formula	symmetry	theory	electrons per atom (filled shells, Cu 3d)	band centre from the valence band top (filled shells, Cu 3d) [eV]	electrons per atom (filled shells, Rh 4d)	band centre from the valence band top (filled shells, Rh 4d) [eV]	electrons per atom (filled shells, O 2p)	band centre from the valence band top (filled shells, O 2p) [eV]
rhombohedral RhCu<sub>3</sub>O<sub>6</sub>	#146	r2SCAN meta-GGA	9.0	-3.55	7.0	-3.10	5.0	-4.07